crystal, space group, case, functional, remark, result
Cr3Si-type Zr3Hg, -, r2SCAN structure, PBEsol, -, ρ₀λ figure of merit in the constant-mean-free-path approximation 15.9 ×10⁻¹⁶ Ω m²
"bare Ir(111) following bromine adsorption, 15.7 × 10¹⁴ cm⁻² Br added", -, "reaction Br(g) → Br(surface), 0.76 nm² cell", rev-vdW-DF2//r2SCAN+rVV10, "r2SCAN+rVV10 missed its lab check; a rebuilt layer, which a real surface needn't reach", mean energy change of the reaction on going from zero to this coverage -2.16 eV
amorphous InGaZnO4 with a low mass density of 5.53 g cm⁻³, -, "O atom (bonded to 1 In and 3 Zn; 3.35 Å from the defect) at an O vacancy holding two H (charge +2; as one H on metal and a hydroxyl; the missing O was bonded to 2 In and 1 Zn; nearest metals In at 2.1 Å, In at 2.1 Å, Zn at 2.6 Å, Zn at 3.6 Å and Zn at 3.6 Å)", r2SCAN, "not checked against measurements; a learned potential made the glass; without the cell's charged background, about 0.2 eV higher per unit of positive charge; with the core hole its sign may differ", "initial-state contribution to the O 1s binding energy shift from the average over O atoms in the defect-free film 0.43 eV; initial-state contribution to the O 1s binding energy shift, referenced to the same atom with no defect present 0.31 eV"
diamond cubic Si, "Fd-3m, no. 227", "C_i–Al_Si pair, charge 0, spin 1/2, about C2v symmetry, nucleus: Al with 1 C at 1.88 Å and 2 Si at 2.35 Å, part of the defect, 1.88 Å from the atom with the most spin", r2SCAN on HSE06 geometries, -, e²qQ/h of ²⁷Al 35.1 MHz; ∫(ρ↑ − ρ↓) dV over the atom's Voronoi cell 0.003 electrons
bulk GaAs (F-43m) in which 3.7% of the gallium sites are occupied by magnesium (impurity density 8.1×10²⁰ cm⁻³), -, "periodic array of neutral dopants, at the undoped r2SCAN lattice", r2SCAN, not checked against measurements, calculated strain-only band gap change ΔEg on doping -0.044 eV
gaseous W(NMe2), -, name: (dimethylamido)tungsten, ωB97M-V without VV10//ωB97X-D3(BJ), not checked against measurements, static electronic polarizability (αxx + αyy + αzz)/3 16.6 Å3
(101) surface of α-cristobalite SiO2 with 4.9 Q³ silanols/nm², -, "band of the O-H stretch of OH bonded to Hf (the 3rd highest in wavenumber of 3 such; one mode per cell) at the reacting site before the step Hf-O-H* + HfCl4 → Hf-O-HfCl3* + HCl (earlier: HfCl4 binds at O-H and loses Cl as HCl, then H2O replaces the grafted group's Cl with OH, releasing HCl (three times)), 1.6 nm² cell", PBEsol, such values missed their lab check in r2SCAN+rVV10, harmonic wavenumber 3709 1/cm
a shorted capacitor of polar (Pca21) Hf0.5Zr0.5O2 (001) between RuAl(110) electrodes, -, "6 cation planes thick, ordered alloy, CsCl-type RuAl strained to fit the film, abrupt single-domain model, polarization counted from cubic fluorite", r2SCAN+rVV10, not checked against measurements; the film is so thin that its interfaces distort its middle, out-of-plane polarization change ΔPz from cubic fluorite to the film-center structure at zero field 54.5 μC cm⁻²; electric flux density D at mid-thickness of the film 54.1 μC cm⁻²; out-of-plane strain at the film center relative to bulk with the same in-plane lattice parameters -0.2 %
carbon-doped oxide (SiCOH) with one CH3 per Si (amorphous Si22C22O33H66 model), -, "reaction Si-O + HBr → Si-Br + H-O of one molecule with one Si-O bond, at one 1.63 Å bond picked as typical, with the attacked Si bonded to 3 O and 1 C, and the leaving O to 2 Si at an angle of 130° to the bond", rev-vdW-DF2 on r2SCAN+rVV10 geometries, not checked against measurements; the glass is a bond-switching model, energy of the pre-reaction complex relative to the gas-phase molecule and the bare glass -0.25 eV
"zinc-blende ZnS(110), with one H2S for each top Zn, a third of them split into SH and H", -, "Si atom (in C3H9Si; bonded to 3 C, and to S of the surface) of the adsorbed product of the step S-H* + SiMe3(NMe2) → S-SiMe3* + HNMe2, coverage 0.82 per nm²", r2SCAN ΔSCF on r2SCAN+rVV10 geometries, "its lab check passed, but had no case like this; the surface is metastable, as it has a lower form; the product may have lower forms", BE(Si 2p3/2) relative to E_vac of the surface prior to adsorption (single-line experimental calibration) 105.89 eV
hcp Ru(0001) / B20 CoSi(001) junction, -, "listed from the bottom up, matched at 15:5 surface cells, strained by up to 1.2%, each crystal's close-packed rows turned from the last one's by 3°", LDA + Landauer transport, "the same calculation in r2SCAN missed its lab check on sharp joins of pure metals; an idealized interface; sensitive to the cell, as the crystal has few channels; its magnetic state is unsure", AR_↑ 34.6 fΩ m²; specific resistance for spin-down electrons 34.5 fΩ m²
HCOF⁺ + H + 2e⁻ channel in electron ionization of gaseous CH2FO, -, parent molecule: fluoromethoxy radical, r2SCAN-D4//ωB97X-D3(BJ), not checked against measurements, thermodynamic threshold (T = 0 K) 12.66 eV
amorphous InGaZnO_x (In/Ga/Zn molar ratio 10/1/1), -, "O atom (bonded to 4 In; 3.84 Å from the defect) at interstitial H (charge +1; as a hydroxyl; nearest metals In at 2.6 Å, In at 2.6 Å, Ga at 2.7 Å, In at 3.1 Å and Zn at 3.2 Å)", r2SCAN, such values missed their lab check; a learned potential made the glass, nuclear quadrupole coupling constant C_Q of ¹⁷O 1.31 MHz; asymmetry parameter of the nuclear quadrupole interaction 0.59
one Re atom on free-standing pristine monolayer 1H-WSe2, -, at the transition state for passing through, r2SCAN+rVV10, -, energy cost of deforming the sheet 3.05 eV
bare α-Al2O3 (0001) substrate, -, "N atom (bonded to 2 C and Zr) of intact adsorbed Zr(NEtMe)4, coverage 0.73 per nm²", PBEsol ΔSCF on r2SCAN+rVV10 geometries, "its lab check passed, but had no case like this", BE(N 1s) relative to E_vac of the surface prior to adsorption (single-line experimental calibration) 402.89 eV
monoclinic β-Ga2O3 (C2/m) with 1.67% of the Ga atoms replaced by In (6.3×10²⁰ cm⁻³), -, "periodic array of neutral dopants, site beside 6 O, at the undoped r2SCAN lattice, no spin-orbit coupling", LAK on r2SCAN geometries, not checked against measurements, "doped-to-undoped conduction band velocity ratio at the filling level for one electron per dopant, corrected for supercell band folding 1; spectral weight of the unfolded conduction band at the level corresponding to one electron per dopant 100 %; relative In weight in conduction-band states at the one-electron-per-dopant filling level 1.4 %; wavefunction weight of the undoped conduction band on the replaced atom, at the nominal Fermi level for one electron per impurity atom 0.9 %"
N on O's site in amorphous In-Ga-Zn oxide (In:Ga:Zn = 3:1:2), -, "at an O site originally bonded to Ga at 1.80 Å, In at 2.07 Å, In at 2.24 Å", HISS, "a learned potential made the glass; not checked against measurements, and a related check on crystals missed; a single hole may be bound too weakly; one site in one model", (+/0) defect level below the bottom of the conduction band 0.59 eV; (0/-) defect level below the bottom of the conduction band 0.72 eV; (+/0) defect level above the top of the valence band 2.53 eV; (0/-) defect level above the top of the valence band 2.39 eV
SiH2(NEt2)2 adsorbed on β-Si3N4(0001) with 6.0 OH and 6.0 NH per nm², -, "coverage 0.67 per nm², intact", HSE06-D3//r2SCAN+rVV10, "not checked against measurements; the surface is metastable, as it has a lower form", binding energy to the surface (negative if bound) -0.92 eV
monoclinic HfO2, "P2_1/c, no. 14", "N_i, net spin 0 μB at charge -1 and 1 μB at charge -2", r2SCAN, "one charge is never the lowest (negative U); one vibration describes it poorly; the host also self-traps holes; such barriers missed their lab check, and real ones can be far lower", "classical h⁺ capture barrier (CCD curve crossing, q_initial = -2) 0.21 eV"
non-crystalline In-Zn oxide of metal composition In:Zn = 1:2, -, "O atom (bonded to 1 In and 3 Zn; 3.40 Å from the defect) at interstitial H (charge +1; as a hydroxyl; nearest metals Zn at 2.4 Å, Zn at 2.6 Å, Zn at 2.6 Å, Zn at 2.6 Å and Zn at 2.7 Å)", HSE06 on r2SCAN geometries, such values missed their lab check; a learned potential made the glass; the structure isn't a minimum in HSE06, nuclear quadrupole coupling constant C_Q of ¹⁷O -3.61 MHz
"O-covered Ru2Al3(110) (Os2Al3 structure type), 16.1 O atoms nm⁻², random deposition followed by annealing", -, "mean of 2 samples, 155 Å² surface cell", r2SCAN + Boltzmann transport, this method missed its lab check on pure metals; a lower electronic state was found but not used, "drift-momentum loss fraction 1 − p on electron scattering (specular = 0) 0.843; excess resistivity × film thickness per surface, thick-film limit, mean over current directions 42.96 μΩ cm nm; (ρ_film − ρ0)·t/2 for a thick film with two identical surfaces, j ∥ [1-10] 27.66 μΩ cm nm; (ρ_film − ρ0)·t/2 for a thick film with two identical surfaces, j ∥ [001] 58.25 μΩ cm nm"
isolated neutral As–Br diatomic system, -, "lowest electronic state found, positive if the Br end is positive", scalar-relativistic r2SCAN, -, dipole moment at R = 0.25 Å -0.57 D; dipole moment at R = 0.3 Å 2.25 D; dipole moment at R = 0.35 Å 1.99 D; dipole moment at R = 0.4 Å 1.57 D; dipole moment at R = 0.45 Å 0.71 D; dipole moment at R = 0.5 Å 0.47 D
wurtzite AlN co-doped with Mg (16.7% of cation sites) and Zr (16.7% of cation sites), -, "(0001) film at -1% biaxial strain, one quasi-random Al32Mg8Zr8N48 cell", r2SCAN+rVV10, -, effective CN of N 3.8; average length of bonds to N 1.935 angstrom
the aqueous cleavage of the Si-O bond of Si(OH)3-OSi(OH)3 (a cluster model of SiO2) by HF with H3PO4, -, "3 further explicit waters, etchant at 1 mol/L, its parts already together, associative path", ωB97M-V/C-PCM//B3LYP-D4, "this method missed its lab check; in ωB97M-V/SMD it lies below a neighboring minimum, so is no barrier from that side", "relative Gibbs energy of TS2 (hydrogen transfer, 25 °C, separated reactants as zero) 32.0 kJ/mol"